{"compound": "InBi2Te4", "space_group": "R3m", "system": "R3m ordered phase, 10% dissimilar pairs", "method": "PET-OMat-S (machine-learned potential)", "remark": "doubtful: it includes the strain energy of another functional's geometry", "energy difference ΔE with respect to the R-3m arrangement having 40% dissimilar-atom pairs [meV/atom]": 26.88}
{"compound": "SiSb2Te4", "space_group": "R3m", "system": "R3m ordered phase, 30% dissimilar pairs", "method": "rev-vdW-DF2", "energy difference ΔE with respect to the R-3m arrangement having 40% dissimilar-atom pairs [meV/atom]": 2.612}
{"compound": "GeBi2Te4", "space_group": "R3m", "system": "R3m ordered phase, 30% dissimilar pairs", "method": "GFN1-xTB (tight binding)", "energy difference ΔE with respect to the R-3m arrangement having 40% dissimilar-atom pairs [meV/atom]": -13.54}